According to r2SCAN, Cr2Rh (Fd-3m) has a calculated band gap E_g of 0.0 eV. According to r2SCAN+U, MgVO3 (Cmcm, #63) has a density of states effective mass for electrons of 8.1 m0, a N_c at 300 K of 5.8e+20 cm⁻³, a separation between the lowest conduction band and the next one of the same spin of 0.10 eV, a DOS effective mass m*_DOS (holes) of 36 m0, a valence band effective density of states N_v at 300 K of 5.3e+21 cm⁻³ and a splitting between the top valence band and the next same-spin band of 0.00 eV. According to r2SCAN, Sr2CuAu2 (C2/m) has a width of the photon-energy range with hyperbolic dispersion of 0.00 eV and an average interband dielectric loss factor ε″ over the 800–2500 nm band of 29. At the r2SCAN+U+rVV10 level, Cs2VCl6 (I4/mmm, #139) shows a density of states effective mass for electrons of 1.9 m0, a N_c at 300 K of 6.4e+19 cm⁻³, a separation between the lowest conduction band and the next one of the same spin of 0.14 eV, an E_CBM(opposite spin) − E_CBM of 0.82 eV, an effective hole mass of 5.7 m0 and a DOS effective mass m*_DOS (holes) of 3.4 m0.